r²SCAN on HSE06 geometries run on quartz (SiO2) (P3_221), Cu-C pair (Cu_{i}–C_{O}), charge 0, spin 1/2, about C1 symmetry, nucleus: O with 2 Si at 1.61 to 1.63 Å, 2.79 Å from the atom with the most spin finished: ¹⁷O CQ = -4.93 MHz, ∫(ρ↑ − ρ↓) dV over the atom's Voronoi cell = 0.020 electrons
r²SCAN on HSE06 geometries run on monoclinic HfO2 (P2_1/c), Fe in an interstitial position (Fe_{i}), charge +2, spin 2, about Ci symmetry, nucleus: O with 4 Hf at 2.17 to 2.28 Å, 2.57 Å from the atom with the most spin, mean of 2 alike (remark: the sign means little, as η is near 1) finished: ¹⁷O CQ = 1.37 MHz